Computed values

With r2SCAN+rVV10, we obtain for LaPoCl (space group P4/nmm, No. 129) a bulk modulus B of 58 GPa.
Calculations on LiSbTe3O12 (space group P2) with r2SCAN yield an electron mass parallel to the b-axis of 0.41 mₑ, an electron m* at 3° relative to the c axis of 0.45 mₑ and an effective mass of electrons at an angle of 3° to the normal of the (100) plane of 0.56 mₑ.
Calculations on Pt3CuNa4O8 (space group C2/m, No. 12) with r2SCAN shifted to the HSE06 gap yield a calculated E_onset − Eg of 0.10 eV, a direct absorption edge (α = 10 μm⁻¹) of 2.93 eV, a 589 nm absorption coefficient due to k-conserving transitions of 0.00 per μm and an ideal PCE at 0.5 μm absorber thickness (direct transitions only) of 7.5 %.
With r2SCAN+U, we obtain for Mo4SrO12 (space group Im-3m, No. 229) a mean atomic volume of 13.3 Å^3/atom.
Calculations on Ni15MnAs4 (space group P4/mmm, No. 123) with r2SCAN yield a saturation magnetic polarisation Js of 0.56 T and a spin polarization at EF of -32 %.
With r2SCAN, we obtain for Nb6Mo3Fe (space group P21/m) a PDOS(EF) of niobium 4d orbitals per eV per atom of Nb of 0.58, a PDOS(EF) of molybdenum 4d orbitals per eV per atom of Mo of 0.57 and a PDOS(EF) of iron 3d orbitals per eV per atom of Fe of 0.76.
With r2SCAN, we obtain for Ag4YLa (space group Cmmm, No. 65) a stiffness coefficient c44 of 22.4 GPa, a stiffness coefficient c55 of 13.2 GPa and a stiffness coefficient c66 of 18.1 GPa.
Calculations on ThBeN2 (space group Cmcm, No. 63) with r2SCAN yield a principal EFG component Vzz at the Be site of -0.45 ×10²¹ V/m², an EFG asymmetry parameter η at the Be site of 0.67, a modulus of the beryllium nuclear quadrupole coupling e²Qq/h of 0.574 MHz, a highest-frequency Be NQR line of 0.308 MHz, a principal EFG component Vzz at the Th site of -8.40 ×10²¹ V/m² and an EFG asymmetry parameter η at the Th site of 0.92.
Calculations on GaZn2CoSr (space group P4/mmm, No. 123) with r2SCAN yield a DOS at the Fermi level of 0.32 per eV per atom.
With r2SCAN+U, we obtain for PuLiBr5 (space group C2/c, No. 15) a magnetic moment of 0.57 μB per atom.
With r2SCAN+rVV10, we obtain for Zr3TeCl7 (space group P3m1, No. 156) a number of 4d electrons per zirconium atom in filled states of 2.7, a number of 5s electrons per tellurium atom in filled states of 1.8, a tellurium 5s band centre (filled states only, valence band top at zero) of -10.89 eV, a number of 5p electrons per tellurium atom in filled states of 4.3, a tellurium 5p band centre (filled states only, valence band top at zero) of -2.24 eV and a number of 3p electrons per chlorine atom in filled states of 5.4.
With r2SCAN, we obtain for 2H-aluminum phosphide a principal EFG component Vzz at the Al site of 0.10 ×10²¹ V/m², an EFG asymmetry parameter η at the Al site of 0.00, a modulus of the aluminum nuclear quadrupole coupling e²Qq/h of 0.353 MHz, a highest-frequency Al NQR line of 0.106 MHz, a principal EFG component Vzz at the P site of 0.31 ×10²¹ V/m² and an EFG asymmetry parameter η at the P site of 0.00.